Computed values

SnIn4MgSe8 [R3m]
functional: r²SCAN+rVV10
high-frequency edge of the phonon DOS: 269 1/cm
⟨ω_ph⟩: 127 1/cm
equivalent Debye temperature for the first phonon frequency moment: 244 K
largest phonon band gap: 29 1/cm
energy of zero-point lattice vibrations: 23.7 meV atom⁻¹
heat capacity per unit mass at constant volume and 298 K: 0.272 J/g·K

ScY2SbO7 [Imma]
functional: DFT (r2SCAN)
high-frequency edge of the phonon DOS: 822 1/cm
⟨ω_ph⟩: 356 1/cm
equivalent Debye temperature for the first phonon frequency moment: 683 K
largest phonon band gap: 7 1/cm
energy of zero-point lattice vibrations: 66.2 meV atom⁻¹
heat capacity per unit mass at constant volume and 298 K: 0.461 J/g·K

SnTeSe [C2/m]
functional: r²SCAN+rVV10
remark: may be too low, without LO-TO splitting
high-frequency edge of the phonon DOS: 226 1/cm

ScSrSi4N7 [P6_3mc]
functional: DFT (r2SCAN)
high-frequency edge of the phonon DOS: 1064 1/cm
maximum longitudinal phonon frequency at the Gamma point: 1064 1/cm
⟨ω_ph⟩: 523 1/cm
equivalent Debye temperature for the first phonon frequency moment: 1003 K
largest phonon band gap: 33 1/cm
energy of zero-point lattice vibrations: 97.3 meV atom⁻¹

VSr2O4 [P2_1/c]
functional: r²SCAN+U
high-frequency edge of the phonon DOS: 822 1/cm
maximum longitudinal phonon frequency at the Gamma point: 822 1/cm
⟨ω_ph⟩: 300 1/cm
equivalent Debye temperature for the first phonon frequency moment: 576 K
largest phonon band gap: 190 1/cm
energy of zero-point lattice vibrations: 55.9 meV atom⁻¹

Ta2Mn4O9 [P-3c1]
functional: r²SCAN+U
high-frequency edge of the phonon DOS: 781 1/cm
⟨ω_ph⟩: 331 1/cm
equivalent Debye temperature for the first phonon frequency moment: 635 K
largest phonon band gap: 9 1/cm
energy of zero-point lattice vibrations: 61.6 meV atom⁻¹
heat capacity per unit mass at constant volume and 298 K: 0.407 J/g·K

rock-salt GdTe
functional: r²SCAN+rVV10
high-frequency edge of the phonon DOS: 155 1/cm
⟨ω_ph⟩: 101 1/cm
equivalent Debye temperature for the first phonon frequency moment: 194 K
largest phonon band gap: 30 1/cm
energy of zero-point lattice vibrations: 18.8 meV atom⁻¹
heat capacity per unit mass at constant volume and 298 K: 0.171 J/g·K

beta-Na2S2 [P63/mmc]
functional: DFT (r2SCAN)
high-frequency edge of the phonon DOS: 450 1/cm
⟨ω_ph⟩: 178 1/cm
equivalent Debye temperature for the first phonon frequency moment: 342 K
largest phonon band gap: 158 1/cm
energy of zero-point lattice vibrations: 33.1 meV atom⁻¹
heat capacity per unit mass at constant volume and 298 K: 0.842 J/g·K

NiGe3P4 [I-42m]
functional: DFT (r2SCAN)
remark: may be too low, without LO-TO splitting
high-frequency edge of the phonon DOS: 421 1/cm

Nb2RaO6 [P2_1/c]
functional: DFT (r2SCAN)
high-frequency edge of the phonon DOS: 884 1/cm
maximum longitudinal phonon frequency at the Gamma point: 843 1/cm
⟨ω_ph⟩: 344 1/cm
equivalent Debye temperature for the first phonon frequency moment: 660 K
largest phonon band gap: 0 1/cm
energy of zero-point lattice vibrations: 64.0 meV atom⁻¹

PbN3Cl [P2_1/m]
functional: DFT (r2SCAN)
high-frequency edge of the phonon DOS: 2185 1/cm
maximum longitudinal phonon frequency at the Gamma point: 2185 1/cm
⟨ω_ph⟩: 417 1/cm
equivalent Debye temperature for the first phonon frequency moment: 800 K
largest phonon band gap: 716 1/cm
energy of zero-point lattice vibrations: 77.5 meV atom⁻¹

CaHgO2 [R-3m]
functional: DFT (r2SCAN)
high-frequency edge of the phonon DOS: 736 1/cm
maximum longitudinal phonon frequency at the Gamma point: 736 1/cm
⟨ω_ph⟩: 279 1/cm
equivalent Debye temperature for the first phonon frequency moment: 535 K
largest phonon band gap: 192 1/cm
energy of zero-point lattice vibrations: 51.9 meV atom⁻¹

orthorhombic ZrCaO3
functional: DFT (r2SCAN)
high-frequency edge of the phonon DOS: 770 1/cm
⟨ω_ph⟩: 324 1/cm
equivalent Debye temperature for the first phonon frequency moment: 622 K
largest phonon band gap: 157 1/cm
energy of zero-point lattice vibrations: 60.3 meV atom⁻¹
heat capacity per unit mass at constant volume and 298 K: 0.557 J/g·K

HfLa2Se5 [Pnma]
functional: DFT (r2SCAN)
high-frequency edge of the phonon DOS: 222 1/cm
maximum longitudinal phonon frequency at the Gamma point: 222 1/cm
⟨ω_ph⟩: 128 1/cm
equivalent Debye temperature for the first phonon frequency moment: 246 K
largest phonon band gap: 0 1/cm
energy of zero-point lattice vibrations: 23.9 meV atom⁻¹

Al3Co3Si4 [Im-3m]
functional: DFT (r2SCAN)
high-frequency edge of the phonon DOS: 450 1/cm
⟨ω_ph⟩: 271 1/cm
equivalent Debye temperature for the first phonon frequency moment: 520 K
largest phonon band gap: 0 1/cm
energy of zero-point lattice vibrations: 50.4 meV atom⁻¹
heat capacity per unit mass at constant volume and 298 K: 0.579 J/g·K

Ni5Si [Cmmm]
functional: DFT (r2SCAN)
high-frequency edge of the phonon DOS: 339 1/cm
⟨ω_ph⟩: 225 1/cm
equivalent Debye temperature for the first phonon frequency moment: 431 K
largest phonon band gap: 0 1/cm
energy of zero-point lattice vibrations: 41.8 meV atom⁻¹
heat capacity per unit mass at constant volume and 298 K: 0.419 J/g·K

ScP2S6 [R3]
functional: r²SCAN+rVV10
high-frequency edge of the phonon DOS: 584 1/cm
⟨ω_ph⟩: 256 1/cm
equivalent Debye temperature for the first phonon frequency moment: 491 K
largest phonon band gap: 116 1/cm
energy of zero-point lattice vibrations: 47.6 meV atom⁻¹
heat capacity per unit mass at constant volume and 298 K: 0.643 J/g·K

IrMnS3 [R-3]
functional: DFT (r2SCAN)
high-frequency edge of the phonon DOS: 391 1/cm
⟨ω_ph⟩: 231 1/cm
equivalent Debye temperature for the first phonon frequency moment: 444 K
largest phonon band gap: 16 1/cm
energy of zero-point lattice vibrations: 43.0 meV atom⁻¹
heat capacity per unit mass at constant volume and 298 K: 0.323 J/g·K

Cu(AsF6)F [Imma]
functional: DFT (r2SCAN)
high-frequency edge of the phonon DOS: 788 1/cm
maximum longitudinal phonon frequency at the Gamma point: 788 1/cm
⟨ω_ph⟩: 328 1/cm
equivalent Debye temperature for the first phonon frequency moment: 629 K
largest phonon band gap: 56 1/cm
energy of zero-point lattice vibrations: 61.0 meV atom⁻¹

ZnMg2Se2S [Cmc2_1]
functional: DFT (r2SCAN)
high-frequency edge of the phonon DOS: 377 1/cm
maximum longitudinal phonon frequency at the Gamma point: 377 1/cm
⟨ω_ph⟩: 196 1/cm
equivalent Debye temperature for the first phonon frequency moment: 376 K
largest phonon band gap: 14 1/cm
energy of zero-point lattice vibrations: 36.5 meV atom⁻¹

CrHoTeO6 [P-31c]
functional: r²SCAN+U
high-frequency edge of the phonon DOS: 747 1/cm
⟨ω_ph⟩: 396 1/cm
equivalent Debye temperature for the first phonon frequency moment: 760 K
largest phonon band gap: 65 1/cm
energy of zero-point lattice vibrations: 73.7 meV atom⁻¹
heat capacity per unit mass at constant volume and 298 K: 0.370 J/g·K

ZnMnFe4O8 [F-43m]
functional: r²SCAN+U
high-frequency edge of the phonon DOS: 648 1/cm
⟨ω_ph⟩: 348 1/cm
equivalent Debye temperature for the first phonon frequency moment: 668 K
largest phonon band gap: 13 1/cm
energy of zero-point lattice vibrations: 64.8 meV atom⁻¹
heat capacity per unit mass at constant volume and 298 K: 0.576 J/g·K

Cs2RbIrCl6 [Fm-3m]
functional: r²SCAN+rVV10
high-frequency edge of the phonon DOS: 351 1/cm
⟨ω_ph⟩: 137 1/cm
equivalent Debye temperature for the first phonon frequency moment: 264 K
largest phonon band gap: 137 1/cm
energy of zero-point lattice vibrations: 25.6 meV atom⁻¹
heat capacity per unit mass at constant volume and 298 K: 0.312 J/g·K

Cu(HSeO3)2·2H2O [P2_1/c]
functional: r²SCAN+rVV10
high-frequency edge of the phonon DOS: 3587 1/cm
maximum longitudinal phonon frequency at the Gamma point: 3587 1/cm
⟨ω_ph⟩: 827 1/cm
equivalent Debye temperature for the first phonon frequency moment: 1586 K
largest phonon band gap: 1219 1/cm
energy of zero-point lattice vibrations: 153.7 meV atom⁻¹